Relaxed structures from a DFT study of an ordered monolayer of the phosphonic acid C12H11O3P (R-PO(OH)2 → RPO3H* + H*, R = biphenyl-4-yl, H* on a surface anion) on bare rutile SnO2(110)

They can include metastable forms, forms that only their symmetry keeps from distorting, and reference structures, such as a clean host or a free molecule. Many lattices were held, and may come from another functional. Learned potentials proposed many of the starting structures, and made any amorphous part.

A slab (24 C, 22 H, 38 O, 2 P and 16 Sn atoms), relaxed in rev-vdW-DF2 with the first 24 atoms held:
102
Lattice="5.2423 3.6658 0 -3.8451 5.4987 0 0 0 42" pbc="T T F"
O 0.697 4.582 1
O 3.318 6.415 1
Sn -0.614 3.666 2.164
Sn 2.007 5.498 2.164
O 0.594 1.937 2.285
O 3.216 3.77 2.285
O -1.823 5.394 2.286
O 0.799 7.226 2.286
Sn 2.619 1.833 2.57
Sn 5.24 3.666 2.57
O 0.697 4.582 3.616
O 3.318 6.415 3.616
O 2.619 1.833 4.556
O 5.24 3.666 4.556
Sn 0.696 4.582 5.634
Sn 3.317 6.415 5.634
O 0.139 2.589 5.745
O 2.76 4.421 5.745
O -1.367 4.743 5.744
O 1.254 6.576 5.744
Sn 1.308 0.917 5.898
Sn 3.93 2.749 5.898
O 2.619 1.833 7.166
O 5.24 3.666 7.166
O -1.919 2.759 7.773
O 0.683 4.586 7.777
Sn -0.618 3.663 9.124
Sn 2.014 5.503 9.086
O 0.568 1.983 9.193
Sn 5.233 3.67 9.246
O 3.18 3.812 9.161
O -1.796 5.349 9.215
O 0.833 7.184 9.189
Sn -1.221 7.331 9.246
O 0.722 4.589 10.439
O 3.317 6.381 10.464
O 2.632 1.853 11.308
O 5.171 3.691 11.298
O -1.391 4.743 12.391
O 0.152 2.606 12.498
Sn 0.679 4.621 12.497
Sn 1.286 0.9 12.586
Sn -1.91 2.765 12.579
O 1.273 6.591 12.614
Sn 3.908 2.758 12.658
O 2.738 4.457 12.706
O 1.394 9.153 13.928
O -1.252 7.267 13.955
O 0.385 4.651 14.527
H 1.971 2.177 14.662
O -1.579 2.961 14.714
H 1.375 8.908 14.985
P -0.254 3.525 15.375
O 0.724 2.36 15.605
H 3.346 5.261 15.638
O 2.934 4.595 16.268
O 1.124 8.507 16.298
H 1.803 2.408 16.648
H 0.81 5.885 16.555
P 3.734 3.468 17.037
C -0.552 4.259 16.983
O 2.616 2.402 17.29
C 0.26 5.348 17.326
H 3.26 6.479 17.74
C -1.302 3.629 17.988
H 0.986 0.747 18.31
C 4.146 3.972 18.71
C 0.397 5.728 18.655
H 1.07 6.558 18.878
C 0.196 0.709 19.064
C -1.168 4.028 19.314
H 2.137 3.623 19.441
C 3.15 3.938 19.701
C -0.277 5.057 19.687
H -1.759 3.505 20.07
C 0.489 1.041 20.387
H 1.515 1.329 20.624
H 1.091 7.228 20.703
C 3.449 4.275 21.015
C -0.014 5.396 21.108
C -0.487 0.979 21.401
C 0.747 6.528 21.467
H 2.643 4.225 21.749
H -1.059 3.676 21.922
C -0.466 4.564 22.149
H 1.935 1.758 22.488
C -0.157 1.252 22.826
C 1.076 6.787 22.798
H 1.676 7.668 23.043
C 1.137 1.639 23.225
C -0.147 4.826 23.48
H 3.092 4.488 23.587
C 4.111 4.784 23.836
C 0.64 5.93 23.811
H -0.509 4.151 24.26
C 1.441 1.877 24.565
H 2.457 2.173 24.835
H 0.905 6.13 24.853
C -0.827 1.355 25.175
C 0.464 1.733 25.551
H 3.634 4.904 25.931
H 0.705 1.916 26.6

A slab (24 C, 22 H, 38 O, 2 P and 16 Sn atoms), relaxed in rev-vdW-DF2 with the first 24 atoms held:
102
Lattice="-6.4663 3.6658 0 -5.2423 -3.6658 0 0 0 42" pbc="T T F"
O -7.167 -0.917 1
O -4.546 0.916 1
Sn -5.856 0 2.164
Sn -3.235 1.833 2.164
O -4.648 -1.729 2.285
O -9.686 -0.105 2.286
O -2.027 0.104 2.285
O -7.065 1.728 2.286
Sn -2.623 -1.833 2.57
Sn -0.002 0 2.57
O -7.167 -0.917 3.616
O -4.546 0.916 3.616
O -2.624 -1.833 4.556
O -0.003 0 4.556
Sn -7.167 -0.917 5.634
Sn -4.546 0.916 5.634
O -5.103 -1.077 5.745
O -9.231 -0.756 5.744
O -2.482 0.756 5.745
O -6.61 1.077 5.744
Sn -3.934 -2.749 5.898
Sn -1.313 -0.916 5.898
O -2.623 -1.833 7.166
O -0.002 0 7.166
O -7.154 -0.945 7.777
O -4.531 0.906 7.78
O -9.64 -0.161 9.146
Sn -5.854 -0.011 9.094
Sn -3.223 1.822 9.126
O -4.668 -1.692 9.213
O -2.054 0.134 9.224
O -7.034 1.672 9.163
Sn -6.454 3.651 9.233
Sn -9.082 1.814 9.258
O -7.159 -0.892 10.47
O -4.582 0.931 10.456
O -9.06 1.743 11.332
O -6.389 3.589 11.263
O -2.471 0.728 12.36
Sn -4.529 0.901 12.528
O -5.082 -1.083 12.616
Sn -7.134 -0.983 12.574
O -9.191 -0.782 12.608
Sn -7.742 2.732 12.579
Sn -10.407 0.863 12.676
O -6.591 1.007 12.744
O -0.069 0.013 13.885
O -2.622 -1.788 13.987
H -3.055 -1.12 14.572
O -4.063 0.807 14.595
O -7.311 -1.21 14.753
H -0.425 -0.193 15.22
P -8.631 -1.739 15.43
O -9.608 -0.542 15.608
H -6.794 0.253 15.582
O -0.921 -0.328 16.155
H -9.251 0.29 16.193
O -6.43 0.978 16.167
H -4.488 -0.394 16.724
P -7.44 1.968 16.885
O -8.818 1.35 16.99
C -3.138 1.258 17.079
C -3.914 0.158 17.467
H -6.97 -0.908 17.775
H -10.811 0.319 17.92
C -7.611 -1.749 18.051
C -6.772 2.286 18.518
C -11.109 -0.333 18.742
C -3.966 -0.238 18.798
H -4.57 -1.112 19.051
C -7.672 -2.154 19.381
H -7.888 0.68 19.434
C -7.169 1.486 19.599
C -3.25 0.442 19.795
C -10.598 -0.108 20.02
H -7.094 -1.598 20.123
H -9.918 0.733 20.182
C -6.653 1.718 20.869
H -5.296 -0.912 20.965
C -5.73 2.749 21.105
C -3.388 0.073 21.223
C -4.527 -0.617 21.681
H -8.485 -0.105 21.738
H -6.941 1.078 21.702
H -6.75 -2.728 21.859
C -2.43 0.447 22.18
C -10.415 -0.71 22.458
C -9.097 -0.263 22.627
C -4.715 -0.893 23.033
H -5.612 -1.424 23.36
C -2.628 0.194 23.537
H -6.965 2.356 23.505
C -5.932 2.69 23.61
C -8.556 -0.075 23.897
C -3.772 -0.474 23.973
H -7.516 0.246 24.005
H -1.88 0.524 24.262
C -5.399 2.887 24.883
H -3.926 -0.671 25.037
C -9.329 -0.325 25.033
H -6.014 2.685 25.764
H -8.906 -0.177 26.029

A slab (24 C, 22 H, 38 O, 2 P and 16 Sn atoms), relaxed in rev-vdW-DF2 with the first 24 atoms held:
102
Lattice="5.2423 3.6658 0 -3.8451 5.4987 0 0 0 42" pbc="T T F"
O 0.697 4.582 1
O 3.318 6.415 1
Sn -0.614 3.666 2.164
Sn 2.007 5.498 2.164
O 0.594 1.937 2.285
O 3.216 3.77 2.285
O -1.823 5.394 2.286
O 0.799 7.226 2.286
Sn 2.619 1.833 2.57
Sn 5.24 3.666 2.57
O 0.697 4.582 3.616
O 3.318 6.415 3.616
O 2.619 1.833 4.556
O 5.24 3.666 4.556
Sn 0.696 4.582 5.634
Sn 3.317 6.415 5.634
O 0.139 2.589 5.745
O 2.76 4.421 5.745
O -1.367 4.743 5.744
O 1.254 6.576 5.744
Sn 1.308 0.917 5.898
Sn 3.93 2.749 5.898
O 2.619 1.833 7.166
O 5.24 3.666 7.166
O -1.903 2.73 7.775
O 0.706 4.556 7.774
Sn -0.606 3.652 9.121
Sn 2.016 5.487 9.09
O 0.837 7.17 9.142
O 0.576 1.971 9.219
O 3.188 3.799 9.218
O -1.783 5.336 9.162
Sn 1.404 9.148 9.238
Sn -1.211 7.311 9.258
O 0.693 4.62 10.449
O 3.293 6.417 10.46
O -1.154 7.241 11.326
O 1.43 9.076 11.275
O 0.183 2.563 12.358
Sn 0.718 4.542 12.525
Sn -1.874 2.693 12.553
O 2.763 4.395 12.572
O -1.344 4.693 12.582
Sn -2.545 6.361 12.628
Sn 0.121 8.215 12.63
O 1.303 6.511 12.759
O 2.562 1.874 13.92
O 5.21 3.679 13.907
O -1.386 2.633 14.626
O 0.559 4.369 14.679
H 2.587 1.834 14.938
H 4.934 3.626 15.146
P -0.678 3.741 15.414
H 1.104 5.807 15.515
O -1.742 4.847 15.709
H -1.41 5.727 16.139
O 1.449 6.531 16.116
O 4.564 3.487 16.23
O -1.002 7.102 16.484
P 0.431 7.57 16.747
H 1.862 4.084 16.865
C -0.117 3.22 17.038
C 1.121 3.649 17.536
H 3.238 5.954 17.541
C -1.034 2.619 17.916
H -2.954 5.456 18.346
C 0.778 7.584 18.499
C 1.416 3.52 18.892
H -0.681 6.053 18.965
C 1.769 8.43 19.015
H 2.397 3.843 19.248
C -0.732 2.499 19.268
C 0.089 6.721 19.363
C 0.488 2.97 19.794
H 3.756 5.749 19.94
C -3.168 4.733 20.373
C 0.379 6.717 20.723
H -2.406 5.412 20.762
C 0.765 2.921 21.249
H 2.126 4.609 21.232
C 1.382 7.549 21.256
H -0.158 6.032 21.382
H -0.546 1.242 21.66
C 1.645 3.846 21.848
C 0.134 1.982 22.087
H -1.476 4.428 22.489
C 1.679 7.549 22.706
C 1.87 3.844 23.223
C -2.287 4.219 23.191
H -0.33 6.989 23.297
C 0.379 1.961 23.46
C 0.677 7.23 23.641
H 2.537 4.592 23.662
C 1.241 2.896 24.036
H -0.111 1.208 24.083
C -2.026 4.254 24.56
H -1.023 4.511 24.907
C 0.938 7.264 25.01
H 1.425 2.887 25.113
C 2.209 7.613 25.477
H 0.138 7.026 25.716
H 2.412 7.642 26.55

A slab (24 C, 22 H, 54 O, 2 P and 24 Sn atoms), relaxed in rev-vdW-DF2 with the first 36 atoms held:
126
Lattice="-9.0874 1.8329 0 1.2239 -7.3316 0 0 0 42" pbc="T T F"
O -0.701 -4.583 1
O -7.167 -0.917 1
O -4.546 0.916 1
Sn -2.011 -5.499 2.164
Sn 0.61 -3.666 2.164
Sn -5.856 0 2.164
O -5.841 -5.604 2.286
O -3.22 -3.771 2.286
O -7.269 -3.562 2.285
O -0.599 -1.938 2.286
O -4.648 -1.729 2.285
O -2.027 0.104 2.285
Sn -5.245 -3.666 2.57
Sn -2.623 -1.833 2.57
Sn -0.002 0 2.57
O -0.701 -4.583 3.616
O -7.167 -0.917 3.616
O -4.546 0.916 3.616
O -5.245 -3.666 4.556
O -2.624 -1.833 4.556
O -0.003 0 4.556
Sn -0.701 -4.582 5.634
Sn -7.167 -0.917 5.634
Sn -4.546 0.916 5.634
O -1.258 -6.576 5.745
O -2.765 -4.422 5.744
O -7.725 -2.91 5.745
O -0.144 -2.589 5.744
O -5.103 -1.077 5.745
O -6.61 1.077 5.744
Sn -6.555 -4.582 5.898
Sn -3.934 -2.749 5.898
Sn -1.313 -0.916 5.898
O -5.245 -3.666 7.166
O -2.623 -1.833 7.166
O -0.002 0 7.166
O -0.705 -4.578 7.77
O -7.161 -0.922 7.773
O -4.547 0.917 7.77
Sn -2.012 -5.498 9.101
Sn 0.611 -3.666 9.095
Sn -5.857 -0.002 9.101
O -5.81 -5.65 9.185
O -3.191 -3.811 9.205
Sn -5.248 -3.67 9.243
O -7.302 -3.519 9.186
O -0.566 -1.983 9.181
O -4.677 -1.688 9.206
O -2.055 0.152 9.182
Sn -2.618 -1.829 9.251
Sn -0.002 -0.002 9.257
O -0.687 -4.581 10.439
O -4.551 0.912 10.434
O -7.177 -0.913 10.455
O -5.29 -3.653 11.304
O -2.585 -1.818 11.312
O -9.064 1.798 11.316
O -2.766 -4.422 12.432
O -1.244 -6.607 12.455
Sn -0.7 -4.616 12.517
O -5.1 -1.067 12.527
Sn -7.161 -0.918 12.538
Sn -4.532 0.908 12.516
O -7.73 -2.908 12.589
Sn -3.932 -2.743 12.558
O -0.145 -2.624 12.636
O -6.588 1.073 12.581
Sn -6.556 -4.593 12.652
Sn -1.28 -0.92 12.68
O -7.869 -5.441 13.988
O -5.218 -3.617 13.957
O -2.679 -1.828 13.969
O -3.11 -6.278 14.568
O -0.979 -4.76 14.593
O -7.068 -0.955 14.586
H -4.683 -3.966 14.739
H -2.525 -2.449 14.745
H -8.547 1.554 14.961
P -2.324 -5.188 15.355
H -0.354 -3.525 15.413
O -3.148 -3.94 15.634
P -7.724 -0.348 15.844
O -0.149 -2.663 15.905
O -7.774 1.175 15.917
H -3.463 -0.662 16.142
H -6.901 -3.028 16.169
C -1.672 -6.016 16.805
C -2.903 -0.085 16.88
C -6.534 -2.476 17.039
C -6.806 -1.103 17.175
H -0.956 -4.189 17.741
C -0.966 -5.282 17.772
H -5.62 -4.214 17.882
H -2.156 -1.831 17.863
C -2.171 -0.738 17.868
C -5.798 -3.143 18.007
C -6.337 -0.412 18.297
H -6.545 0.654 18.412
C -0.245 -5.943 18.76
H -3.652 -4.593 18.761
C -1.417 -0.019 18.814
C -5.308 -2.46 19.136
C -5.592 -1.088 19.263
H 0.291 -5.345 19.5
C -3.736 -4.298 19.811
H -1.712 -2.564 19.799
C -0.581 -0.711 19.822
H -7.09 -4.541 20.117
H -5.206 -0.528 20.118
C -4.529 -3.188 20.162
C -0.849 -2.037 20.21
C -7.346 -5.56 20.417
H -2.401 -5.851 20.478
C -3.022 -5.003 20.779
C -0.05 -2.684 21.152
H -0.29 -3.71 21.444
C -7.778 1.129 21.367
C -4.572 -2.805 21.515
C -8.058 -0.188 21.738
H -5.707 -5.672 21.807
H -5.197 -1.96 21.815
C -3.078 -4.612 22.119
C -3.853 -3.507 22.482
H -7.44 -0.694 22.484
H -2.516 -5.163 22.877
H -3.905 -3.195 23.527

A slab (24 C, 22 H, 54 O, 2 P and 24 Sn atoms), relaxed in rev-vdW-DF2 with the first 36 atoms held:
126
Lattice="7.8635 5.4987 0 -3.8451 5.4987 0 0 0 42" pbc="T T F"
O 0.697 4.582 1
O 3.318 6.415 1
O 5.939 8.248 1
Sn -0.614 3.666 2.164
Sn 2.007 5.498 2.164
Sn 4.628 7.331 2.164
O 0.594 1.937 2.285
O 3.216 3.77 2.285
O -1.823 5.394 2.286
O 5.837 5.603 2.285
O 0.799 7.226 2.286
O 3.42 9.059 2.286
Sn 2.619 1.833 2.57
Sn 5.24 3.666 2.57
Sn 7.861 5.499 2.57
O 0.697 4.582 3.616
O 3.318 6.415 3.616
O 5.939 8.248 3.616
O 2.619 1.833 4.556
O 5.24 3.666 4.556
O 7.861 5.499 4.556
Sn 0.696 4.582 5.634
Sn 3.317 6.415 5.634
Sn 5.939 8.248 5.634
O 0.139 2.589 5.745
O 2.76 4.421 5.745
O -1.367 4.743 5.744
O 5.381 6.254 5.745
O 1.254 6.576 5.744
O 3.875 8.409 5.744
Sn 1.308 0.917 5.898
Sn 3.929 2.749 5.898
Sn 6.551 4.582 5.898
O 2.619 1.833 7.166
O 5.24 3.666 7.166
O 7.861 5.499 7.166
O -1.92 2.753 7.77
O 0.696 4.582 7.772
O 3.316 6.414 7.773
Sn -0.61 3.666 9.102
Sn 2.012 5.501 9.104
Sn 4.626 7.329 9.092
O 0.567 1.977 9.215
O 3.188 3.818 9.177
O -1.794 5.351 9.217
O 5.803 5.648 9.172
O 0.836 7.184 9.176
Sn -1.217 7.335 9.244
O 3.451 9.011 9.177
Sn 5.242 3.667 9.257
Sn 7.854 5.493 9.251
O 0.709 4.588 10.44
O 5.932 8.231 10.433
O 3.326 6.418 10.466
O 5.239 3.678 11.307
O 7.804 5.466 11.317
O -1.177 7.361 11.301
O 0.151 2.591 12.449
O -1.374 4.743 12.423
Sn -1.915 2.762 12.502
Sn 0.687 4.597 12.522
Sn -2.532 6.411 12.52
O 2.736 4.44 12.613
O 5.377 6.288 12.649
Sn 3.307 6.432 12.557
O 1.248 6.57 12.578
O 3.899 8.419 12.619
Sn 3.946 2.775 12.681
Sn 6.507 4.564 12.706
O -1.24 7.25 13.945
O 5.216 3.659 13.994
O -3.781 5.502 13.959
O -1.616 2.888 14.599
O 0.441 4.469 14.598
O 3.238 6.489 14.63
H -0.105 0.642 14.71
H 2.047 2.094 14.72
H 4.526 4.032 15.253
P -0.278 3.319 15.362
H 5.623 7.266 15.484
O 0.608 2.109 15.603
H -2.402 5.117 15.778
P 3.882 5.977 15.917
O 3.923 4.421 16.032
O 5.376 6.451 16.051
H 1.043 6.128 16.303
C -2.017 4.875 16.767
C -0.929 4 16.888
C 1.522 6.643 17.14
C 2.923 6.666 17.245
H 0.403 0.624 17.763
C -2.612 5.425 17.893
H -0.341 7.274 17.998
C 0.749 7.305 18.086
C -0.445 3.675 18.162
H 0.392 2.98 18.272
C 3.536 7.354 18.301
H 4.627 7.399 18.368
H 2.905 3.867 18.598
C 1.348 8.02 19.139
C -2.13 5.12 19.178
C 2.751 8.021 19.239
C -1.044 4.233 19.294
H 6.937 5.626 19.572
C 3.187 3.925 19.654
H 3.239 8.59 20.034
C 4.36 3.286 20.093
H 1.523 5.192 20.162
H -0.676 3.952 20.285
C -0.3 0.482 20.395
C -2.756 5.759 20.357
C 2.413 4.679 20.535
C 4.729 3.418 21.443
H -0.889 6.076 21.407
C -1.974 6.206 21.436
C 6.974 6.627 21.481
H 5.891 6.773 21.498
H 1.787 8.418 21.807
C 2.789 4.8 21.874
C 3.949 4.165 22.326
C 1.282 1.365 22.515
C -0.099 1.578 22.542
H 2.182 5.392 22.564
H 1.909 1.732 23.331
H -0.559 2.095 23.387
H 4.251 4.253 23.372

A slab (24 C, 22 H, 54 O, 2 P and 24 Sn atoms), relaxed in rev-vdW-DF2 with the first 36 atoms held:
126
Lattice="-9.0874 1.8329 0 1.2239 -7.3316 0 0 0 42" pbc="T T F"
O -0.701 -4.583 1
O -7.167 -0.917 1
O -4.546 0.916 1
Sn -2.011 -5.499 2.164
Sn 0.61 -3.666 2.164
Sn -5.856 0 2.164
O -5.841 -5.604 2.286
O -3.22 -3.771 2.286
O -7.269 -3.562 2.285
O -0.599 -1.938 2.286
O -4.648 -1.729 2.285
O -2.027 0.104 2.285
Sn -5.245 -3.666 2.57
Sn -2.623 -1.833 2.57
Sn -0.002 0 2.57
O -0.701 -4.583 3.616
O -7.167 -0.917 3.616
O -4.546 0.916 3.616
O -5.245 -3.666 4.556
O -2.624 -1.833 4.556
O -0.003 0 4.556
Sn -0.701 -4.582 5.634
Sn -7.167 -0.917 5.634
Sn -4.546 0.916 5.634
O -1.258 -6.576 5.745
O -2.765 -4.422 5.744
O -7.725 -2.91 5.745
O -0.144 -2.589 5.744
O -5.103 -1.077 5.745
O -6.61 1.077 5.744
Sn -6.555 -4.582 5.898
Sn -3.934 -2.749 5.898
Sn -1.313 -0.916 5.898
O -5.245 -3.666 7.166
O -2.623 -1.833 7.166
O -0.002 0 7.166
O -3.329 -6.407 7.774
O -0.697 -4.585 7.771
O -7.167 -0.914 7.771
Sn -2.014 -5.497 9.098
Sn 0.609 -3.665 9.101
Sn -5.856 0.004 9.103
O -5.813 -5.643 9.206
O -3.188 -3.81 9.189
Sn -5.242 -3.661 9.242
O -7.299 -3.519 9.202
O -0.571 -1.983 9.185
O -4.679 -1.681 9.184
Sn -0.007 -0.002 9.249
O -2.06 0.151 9.181
Sn -2.624 -1.829 9.258
O -0.714 -4.582 10.44
O -7.161 -0.912 10.435
O -4.536 0.913 10.458
O -5.204 -3.674 11.302
O -2.652 -1.793 11.318
O -0.04 -0.008 11.31
O -7.724 -2.905 12.434
Sn -3.329 -6.41 12.545
Sn -0.703 -4.544 12.519
O -0.16 -2.553 12.451
Sn -7.182 -0.904 12.517
O -6.616 1.071 12.524
O -1.258 -6.538 12.636
Sn -6.558 -4.585 12.56
O -2.761 -4.418 12.582
Sn -3.938 -2.738 12.648
O -5.125 -1.07 12.585
Sn -1.343 -0.906 12.674
O -7.812 -5.499 13.968
O -5.27 -3.71 13.956
O -2.61 -1.898 13.984
O -3.422 -6.359 14.589
O -0.429 -4.397 14.592
O -7.387 -1.045 14.567
H -7.966 -4.876 14.743
H -5.802 -3.359 14.74
H -3.127 -1.562 14.912
H -1.057 -5.642 15.421
P -8.171 -2.137 15.354
O -7.346 -3.387 15.628
P -3.999 0.348 15.847
O -1.257 -6.507 15.906
O -3.964 -1.17 15.914
H -8.264 0.669 16.138
H -3.589 -4.29 16.164
C 0.265 -3.144 16.804
C 0.266 -1.742 16.878
C -3.954 -4.838 17.037
C -3.683 -6.21 17.176
H -0.437 -4.972 17.747
C -0.434 -3.879 17.774
H -4.865 -3.096 17.874
C -0.463 -1.09 17.869
H -0.481 0.001 17.866
C -4.688 -4.167 18.004
C -5.372 0.436 18.304
H -5.166 -0.63 18.423
H -6.832 -2.714 18.747
C -1.152 -3.22 18.765
C -1.209 -1.813 18.819
C -5.177 -4.845 19.137
C -6.113 1.116 19.27
H -1.678 -3.821 19.511
H 0.317 -6.604 19.815
C -6.754 -3.007 19.798
C -2.04 -1.124 19.835
H -3.395 -2.793 20.131
H -6.497 0.559 20.128
C -5.963 -4.115 20.157
C -1.768 0.199 20.229
C -3.135 -1.776 20.433
H -8.094 -1.453 20.452
C -7.475 -2.299 20.76
C -1.336 -6.491 21.181
C -3.921 -1.138 21.391
H -1.092 -5.468 21.479
C -5.929 -4.495 21.511
H -5.305 -5.338 21.818
H -4.766 -1.671 21.834
C -3.638 0.176 21.769
C -7.429 -2.688 22.101
C -6.656 -3.792 22.471
H -4.251 0.678 22.522
H -7.996 -2.135 22.854
H -6.613 -4.103 23.517

A slab (12 C, 11 H, 35 O, 1 P and 16 Sn atoms), relaxed in rev-vdW-DF2 with the first 24 atoms held:
75
Lattice="-6.4663 3.6658 0 -5.2423 -3.6658 0 0 0 42" pbc="T T F"
O -7.167 -0.917 1
O -4.546 0.916 1
Sn -5.856 0 2.164
Sn -3.235 1.833 2.164
O -4.648 -1.729 2.285
O -9.686 -0.105 2.286
O -2.027 0.104 2.285
O -7.065 1.728 2.286
Sn -2.623 -1.833 2.57
Sn -0.002 0 2.57
O -7.167 -0.917 3.616
O -4.546 0.916 3.616
O -2.624 -1.833 4.556
O -0.003 0 4.556
Sn -7.167 -0.917 5.634
Sn -4.546 0.916 5.634
O -5.103 -1.077 5.745
O -9.231 -0.756 5.744
O -2.482 0.756 5.745
O -6.61 1.077 5.744
Sn -3.934 -2.749 5.898
Sn -1.313 -0.916 5.898
O -2.623 -1.833 7.166
O -0.002 0 7.166
O -7.177 -0.909 7.776
O -4.549 0.927 7.775
Sn -8.483 -1.827 9.114
Sn -5.858 0.003 9.092
Sn -2.625 -1.823 9.245
O -4.679 -1.683 9.194
O -9.66 -0.142 9.216
Sn -0.01 0.005 9.246
O -2.062 0.156 9.17
O -7.037 1.689 9.209
O -7.147 -0.92 10.448
O -4.55 0.898 10.447
O -2.634 -1.778 11.31
O -0.052 0.028 11.313
O -9.251 -0.726 12.379
Sn -7.186 -0.909 12.529
O -2.478 0.746 12.52
Sn -4.546 0.94 12.53
Sn -3.955 -2.72 12.568
O -5.126 -1.039 12.632
O -6.613 1.084 12.593
Sn -1.315 -0.918 12.666
O -5.238 -3.603 13.981
O -2.681 -1.831 13.978
O -7.469 -0.967 14.558
O -4.41 1.218 14.563
H -11.174 -0.272 14.769
H -9.023 1.202 14.762
P -8.76 -1.415 15.337
O -9.583 -0.181 15.708
H -4.046 -0.456 16.268
C -2.813 1.275 16.676
C -3.201 -0.064 16.839
H -6.638 -0.861 17.286
C -6.951 -1.904 17.396
C -2.468 -0.913 17.664
H -9.21 1.696 17.717
C -6.22 -2.758 18.217
C -1.323 -0.453 18.339
H -10.321 -0.554 18.393
H -5.358 -2.366 18.763
C -5.54 2.36 19.039
C -6.943 2.272 19.106
H -3.649 1.518 19.644
C -4.737 1.452 19.729
C -7.516 1.247 19.88
H -8.605 1.169 19.954
C -5.319 0.443 20.501
C -6.712 0.343 20.573
H -4.689 -0.267 21.042
H -7.175 -0.441 21.177

A slab (12 C, 11 H, 35 O, 1 P and 16 Sn atoms), relaxed in rev-vdW-DF2 with the first 24 atoms held:
75
Lattice="5.2423 3.6658 0 -3.8451 5.4987 0 0 0 42" pbc="T T F"
O 0.697 4.582 1
O 3.318 6.415 1
Sn -0.614 3.666 2.164
Sn 2.007 5.498 2.164
O 0.594 1.937 2.285
O 3.216 3.77 2.285
O -1.823 5.394 2.286
O 0.799 7.226 2.286
Sn 2.619 1.833 2.57
Sn 5.24 3.666 2.57
O 0.697 4.582 3.616
O 3.318 6.415 3.616
O 2.619 1.833 4.556
O 5.24 3.666 4.556
Sn 0.696 4.582 5.634
Sn 3.317 6.415 5.634
O 0.139 2.589 5.745
O 2.76 4.421 5.745
O -1.367 4.743 5.744
O 1.254 6.576 5.744
Sn 1.308 0.917 5.898
Sn 3.93 2.749 5.898
O 2.619 1.833 7.166
O 5.24 3.666 7.166
O 0.713 4.582 7.778
O 3.312 6.4 7.778
Sn -0.61 3.661 9.081
Sn 2.011 5.493 9.13
O 0.567 1.978 9.183
O 3.191 3.806 9.232
O -1.787 5.344 9.159
Sn -3.837 5.496 9.247
O 0.831 7.181 9.216
Sn -1.227 7.321 9.247
O -1.902 2.768 10.452
O 0.671 4.568 10.451
O -3.784 5.506 11.314
O -1.254 7.274 11.314
O 2.773 4.402 12.408
O 1.256 6.572 12.424
Sn 0.702 4.585 12.533
Sn 3.314 6.411 12.535
Sn 0.096 8.233 12.538
O 0.134 2.597 12.637
Sn 1.305 0.921 12.701
O -1.362 4.736 12.689
O -1.15 7.334 13.981
O 1.367 9.094 13.979
O 0.969 4.69 14.571
O 3.119 6.199 14.57
H 2.589 2.49 14.75
H 4.636 3.918 14.752
P 2.276 5.111 15.325
O 3.14 3.886 15.626
H -0.375 5.337 16.513
C 1.663 6.018 16.751
C 0.296 6.001 17.063
H -1.663 3.258 17.201
C 2.513 6.893 17.444
C -0.212 6.867 18.026
H -1.282 6.849 18.249
C 1.996 7.762 18.398
H 2.011 3.444 18.583
C 0.619 7.787 18.69
H -2.575 4.802 18.893
C 2.594 3.772 19.446
C 3.899 3.279 19.63
H 1.048 5.1 20.141
C 2.058 4.72 20.315
C 4.652 3.774 20.712
H -3.428 5.223 20.891
C 2.819 5.206 21.38
C 4.12 4.732 21.572
H 2.402 5.957 22.055
H -0.52 1.44 22.403

A slab (12 C, 11 H, 35 O, 1 P and 16 Sn atoms), relaxed in rev-vdW-DF2 with the first 24 atoms held:
75
Lattice="-6.4663 3.6658 0 -5.2423 -3.6658 0 0 0 42" pbc="T T F"
O -7.167 -0.917 1
O -4.546 0.916 1
Sn -5.856 0 2.164
Sn -3.235 1.833 2.164
O -4.648 -1.729 2.285
O -9.686 -0.105 2.286
O -2.027 0.104 2.285
O -7.065 1.728 2.286
Sn -2.623 -1.833 2.57
Sn -0.002 0 2.57
O -7.167 -0.917 3.616
O -4.546 0.916 3.616
O -2.624 -1.833 4.556
O -0.003 0 4.556
Sn -7.167 -0.917 5.634
Sn -4.546 0.916 5.634
O -5.103 -1.077 5.745
O -9.231 -0.756 5.744
O -2.482 0.756 5.745
O -6.61 1.077 5.744
Sn -3.934 -2.749 5.898
Sn -1.313 -0.916 5.898
O -2.623 -1.833 7.166
O -0.002 0 7.166
O -7.168 -0.908 7.779
O -4.552 0.92 7.778
Sn -5.857 0.005 9.119
Sn -3.236 1.833 9.097
Sn -5.243 -3.659 9.247
Sn -2.628 -1.831 9.245
O -4.681 -1.679 9.174
O -9.656 -0.147 9.205
O -2.055 0.148 9.2
O -7.036 1.689 9.214
O -7.17 -0.935 10.453
O -4.526 0.915 10.456
O -5.244 -3.617 11.312
O -2.657 -1.82 11.308
O -6.62 1.101 12.402
O -5.086 -1.091 12.513
Sn -7.16 -0.905 12.533
Sn -4.56 0.915 12.547
Sn -1.325 -0.892 12.566
O -9.231 -0.762 12.613
O -2.503 0.782 12.628
Sn -10.388 0.911 12.666
O -2.594 -1.786 13.973
O -0.059 0.018 13.976
O -7.001 -0.679 14.561
O -4.853 0.843 14.593
H -8.475 1.549 14.742
H -6.404 3.07 14.765
P -6.162 0.402 15.338
O -7.047 1.609 15.653
H -3.54 -0.62 16.078
C -5.594 -0.556 16.745
C -4.275 -1.032 16.771
C -3.916 -2.049 17.653
C -6.527 -1.058 17.664
H -7.556 -0.691 17.659
H -9.35 1.253 17.656
H -4.728 2.507 17.77
C -4.863 -2.612 18.527
C -6.16 -2.064 18.551
C -5.012 2.481 18.825
H -6.908 -2.477 19.234
H -4.164 0.526 19.153
C -10.989 -0.114 19.366
C -4.709 1.362 19.599
C -6.176 3.465 20.702
C -5.131 1.293 20.928
H -5.516 -3.039 21.14
H -4.896 0.415 21.533
C -5.867 2.348 21.476
H -6.199 2.301 22.515
